one Sn atom on a free-standing pristine PtS<sub>2</sub> monolayer with the octahedral 1T structure (where it lands) was studied in r2SCAN+rVV10 (remark: this method missed its lab check), where its perpendicular distance from the mid-plane of the sheet equals 3.09 Å.
Within r2SCAN+rVV10, a lone copper (Cu) atom on free-standing pristine graphene, lattice stretched 2% in both in-plane directions (at the transition state for passing through) is found to have a perpendicular distance from the mid-plane of the sheet of 0.37 Å, a net Bader charge of Cu of 0.71 e, a nearest-neighbour Cu–C distance of 1.85 Å and a structural deformation energy of the sheet of 12.37 eV.
one Nb atom on free-standing monolayer h-BN with a four-atom hole (one N and its three neighbours) whose 6 rim atoms each carry one H (where it lands) was studied in r2SCAN+rVV10 (remark: this method missed its lab check), where its perpendicular distance from the mid-plane of the sheet equals 2.31 Å.
single Co atom on freestanding 1H-WS<sub>2</sub> monolayer with an S divacancy formed by removing the top and bottom S atoms of one column (where it lands) was studied in r2SCAN+rVV10 (remark: this method missed its lab check), where its perpendicular distance from the mid-plane of the sheet equals 1.86 Å.
Within r2SCAN+rVV10, isolated Pd atom on suspended pristine single-layer h-BN (where it lands) (remark: this method missed its lab check) is found to have a perpendicular distance from the mid-plane of the sheet of 2.10 Å.
a single In adatom on suspended graphene containing a divacancy with its 4 edge atoms alternately replaced by N and O (where it lands) was studied in r2SCAN+rVV10 (remark: this method missed its lab check), where its perpendicular distance from the mid-plane of the sheet equals 1.67 Å.
Within r2SCAN+rVV10, Li single atom on free-standing 1L 1H-MoS<sub>2</sub> with an opposite-face S divacancy at minimum separation, at 4% biaxial tensile strain (at the transition state for passing through) is found to have a perpendicular distance from the mid-plane of the sheet of 0.00 Å, a net Bader charge of Li of 0.84 e, an atomic moment of lithium by Hirshfeld analysis of 0.06 μ_B, a N↑ − N↓ of 1 μ_B, a nearest-neighbour Li–Mo distance of 2.53 Å and a structural deformation energy of the sheet of 2.22 eV.
Within r2SCAN+rVV10, one H atom on free-standing monolayer h-BN with a four-atom hole (one N and its three neighbours) whose 6 rim atoms are replaced by O (where it lands) is found to have a perpendicular distance to the sheet mid-plane of 1.58 Å, a net Bader charge of hydrogen of 0.01 e, a magnetic moment in the PAW sphere of H of 0.38 μB, a nearest-neighbour H(guest)–O(sheet) separation of 3.00 Å, a nearest-neighbour H(guest)–B(sheet) separation of 3.32 Å and a maximal single-atom displacement in the host sheet of 0.02 Å.
single Fe atom on freestanding 1H-MoTe<sub>2</sub> monolayer with an Te divacancy formed by removing the top and bottom Te atoms of one column (at the transition state for passing through) was studied in r2SCAN+rVV10, where its perpendicular distance from the mid-plane of the sheet equals 1.43 Å, its net Bader charge of Fe equals 0.25 e, its atomic moment of iron by Hirshfeld analysis equals 2.87 μ_B, its N↑ − N↓ equals 2 μ_B, its nearest-neighbour Fe–Mo distance equals 2.43 Å and its nearest-neighbour Fe–Te distance equals 2.60 Å.
single Pd atom on freestanding 1H-WSe<sub>2</sub> monolayer with two adjacent Se column vacancies (four Se atoms missing) (at the transition state for passing through) was studied in r2SCAN+rVV10, where its perpendicular distance from the mid-plane of the sheet equals 0.60 Å, its net Bader charge of Pd equals -0.62 e, its atomic moment of palladium by Hirshfeld analysis equals 0.00 μ_B, its N↑ − N↓ equals 0 μ_B, its nearest-neighbour Pd–W distance equals 2.40 Å and its nearest-neighbour Pd–Se distance equals 2.71 Å.
Within r2SCAN+rVV10, Al adatom on free-standing graphene with a hexavacancy (one six-membered ring missing) whose 6 rim atoms are replaced by N (where it lands) (remark: this method missed its lab check) is found to have a perpendicular distance from the mid-plane of the sheet of 0.00 Å.
isolated Pb atom on a suspended pristine InSe monolayer (where it lands) was studied in r2SCAN+rVV10 (remark: this method missed its lab check), where its perpendicular distance from the mid-plane of the sheet equals 4.48 Å.
one indium atom on an unsupported, defect-free monolayer of 1H-MoS<sub>2</sub> (where it lands) was studied in r2SCAN+rVV10 (remark: this method missed its lab check), where its perpendicular distance from the mid-plane of the sheet equals 3.73 Å.
Within r2SCAN+rVV10, one sodium atom on an unsupported, defect-free monolayer of 1H-WS<sub>2</sub> (where it lands) (remark: this method missed its lab check) is found to have a perpendicular distance from the mid-plane of the sheet of 3.60 Å.
isolated K atom on a suspended pristine GaSe monolayer (at the transition state for passing through) was studied in r2SCAN+rVV10, where its perpendicular distance from the mid-plane of the sheet equals 0.00 Å, its net Bader charge of K equals 0.64 e, its nearest-neighbour K–Ga distance equals 2.80 Å, its nearest-neighbour K–Se distance equals 3.13 Å and its structural deformation energy of the sheet equals 1.48 eV.
1T-TiS<sub>2</sub> monolayer, free-standing, with adjacent upper-face and lower-face S vacancies at minimum separation and one Pt atom (at the transition state for passing through) was studied in r2SCAN+rVV10, where its perpendicular distance from the mid-plane of the sheet equals 0.86 Å, its net Bader charge of Pt equals -0.47 e, its atomic moment of platinum by Hirshfeld analysis equals 0.22 μ_B, its N↑ − N↓ equals 1.99 μ_B, its nearest-neighbour Pt–Ti distance equals 2.45 Å and its nearest-neighbour Pt–S distance equals 2.49 Å.